Calculated properties

crystal; space group; system; theory; calculated band gap [eV]
PtInPb; P4/nmm; -; hybrid DFT (HSE06); 0.00
Pt2PdSe6; P-31m, no. 162; +0.75% shear strain between [11-20] and [1-100]; rVV10; 0.00
MgMnSe2; P-4m2, no. 115; at 1.5 GPa; LMBJ; 1.69
PbGeP2; I-42d, no. 122; -; hybrid DFT (HSE06); 0.29
IrRhSn4; P4/mmm, no. 123; -; hybrid DFT (HSE06); 0.00
Zr5Te4; I4/m; +1.6% biaxial strain in the (001) plane, other dimensions held; DFT (PBEsol); 0.00
Na5BiO5; C2/m, no. 12; -; DFT (r2SCAN); 1.51
HfZr2S6; P-31m; on the lattice of HfTi2S6; MN15-L; 0.81